CdBr2 (P63mc), sheet, 1 layer by mTASK => electron affinity 2.5 eV
LiBaBi (100) (No. 129), d_slab = 10.0 Å by PBEsol => electron affinity 2.6 eV